Computed values

| formula | case | functional | remark | segregation energy from the film's middle (negative if favorable) [eV per Lu] |
|---|---|---|---|---|
| freestanding Hf₀.₅Zr₀.₅O₂ membrane with (101) faces and 6 cation layers, derived from the tetragonal P42/nmc polymorph | 3.6 × 3.6 × 5.2 Å indexing cell, Hf,Zr alternating planes, bare, 2 Lu_Hf with 1 V_O per 45 Å² cell, dopants in the sub-surface cation layer | r2SCAN on r2SCAN+rVV10 geometries | the same calculation in r2SCAN+rVV10 missed its lab check; the doped film is only metastable with the dopants in the middle; includes a rearrangement of a face with the dopants in the middle | -0.505 |